- Rb2PdBr4Cl2 in I4/mmm, (101) face, 17.6-Å-thick slab: sX-LDA EA 5.71 eV
- wurtzite lithium bromide, (10-10) face, 3.6-Å-thick slab: r2SCAN+rVV10 EA 1.45 eV
- BaZnO2 (barium zincate) in Pnma, (100) face, 9.0-Å-thick slab: r2SCAN EA 1.44 eV
- Ga2SiS in I-42d, (110) surface, 9.8 Å film: HSE06 EA 4.08 eV
- Na2ThAs2 in P-3m1, (10-11) face, 17.2-Å-thick slab: r2SCAN EA 4.11 eV
- Sr3PbTe4 in P4/mmm, (110) face, 6.6-Å-thick slab: r2SCAN+rVV10 EA 2.69 eV
- Sn2PtS5Se, neutral V(S) defect (site 3 of 5) in a sheet, supercell of 27 atoms: HSE06 (remark: doubtful) EA 4.36 eV
- SrSeO3 (strontium selenite) in Pnma, (100) face, 6.2-Å-thick slab: r2SCAN+D3(BJ)-ATM EA 0.90 eV